Calculated properties

Calculations on Ca2CdBiAs (space group Cmc2_1, No. 36) with r²SCAN with spin-orbit coupling yield a r2SCAN overall share of conduction-band-edge spins along a single axis of 87 % and a valley splitting at the valence band maximum (r2SCAN) of 0.000 meV.